Calculated properties

Crystal & Symmetry & Functional & Unscreened free-electron (Drude) plasma energy [eV] & Lowest of the three principal unscreened plasma energies [eV] & Lowest plasmon frequency [eV] & Plasmonic figure of merit −ε′/ε″ at 633 nm & Total solar absorptance of an opaque surface [%] & Luminous transmittance T_lum for a 10 nm thin film [%] \\
\hline
Ag-Ga-Al compound Ag5Ga2Al2 & C2/m & r2SCAN & 6.36 & 5.69 & 11.25 & 0.87 & 22 & 17 \\